Calculated properties

compound  symmetry  method  remark  highest optical phonon frequency at Γ [cm⁻¹]
CdZr2N  R3m  PET-OMat-S (machine-learned potential)  without LO-TO splitting  508